Computed values

formula	case	functional	partial charge of the reacting Ru atom at the transition state from Bader analysis [e]	partial charge of the reacting C atom at the transition state from Bader analysis [e]	partial charge of the reacting H atom at the transition state from Bader analysis [e]
clean (0001) surface of ruthenium	reaction Hf(NMe2)4 → C8H23HfN4* + H* (by C-H scission; Hf(NMe2)4 = tetrakis(dimethylamido)hafnium) at a full inhibitor layer of pentanenitrile (bound by BuCN → C5H8N* + ½ H2; 2.5 per nm²), 1.57 nm² cell	r²SCAN+rVV10	0.08	0.28	-0.09